First-principles data

We ran HSE06 on r2SCAN geometries on an O atom (bonded to 3 In and 1 Zn at 2.12 to 2.29 Å) in amorphous In-Ga-Zn oxide (In:Ga:Zn = 3:1:2) (defect-free, quenched sample 6) (remark: such values missed their lab check; a learned potential made the glass) and found that its electric quadrupole coupling constant C_Q of the O-17 nucleus is 4.17 MHz.
We ran scalar-relativistic Hartree-Fock on an isolated pair of neutral Ar and Co atoms (lowest electronic state found, spin-unrestricted) (remark: unlike r2SCAN's) and found that its number of spin-up minus spin-down electrons with the atoms 1.4 Å apart is 3, its number of spin-up minus spin-down electrons with the atoms 1.5 Å apart is 3, its number of spin-up minus spin-down electrons with the atoms 1.6 Å apart is 3 and its number of spin-up minus spin-down electrons with the atoms 1.8 Å apart is 3.